Calculated properties

- PdNiIn<sub>2</sub>(110) slab (#225), 4.5 Å slab: DFT-r2SCAN calculated E<sub>gap</sub> 0.00 eV
- MgIrPtZn (#216), Pd<sub>Pt</sub> center, site fraction 1/8: DFT-r2SCAN DOS near E<sub>F</sub> (about ±0.4 eV) 0.279 states/eV per atom
- CaAg<sub>3</sub>In (#107): r2SCAN+SOC DOS near E<sub>F</sub> (about ±0.2 eV) 0.397 states/eV per atom
- RbCrCl3 (C2/c), (110) surface, 12.0 Å film: DFT-HSE06 (remark: not the ground state) electron affinity χ 1.97 eV